Simulation summary

Compound	Functional	Remark	Result
electron-attachment-induced cleavage of vapor-phase RuS₃ into neutral RuS₂ and the atomic sulfur anion	r²SCAN-D4//ωB97X-D3(BJ)	not checked against measurements; the double hybrid and the other functionals disagree; a ground state's spin is unsure	thermochemical threshold energy at 0 K 2.05 eV
gas-phase reaction BH2(OtBu) → BH2 + OtBu	r²SCAN-D4//PBE0-D3(BJ)	not checked against measurements	bond dissociation enthalpy at 298 K 557.7 kJ/mol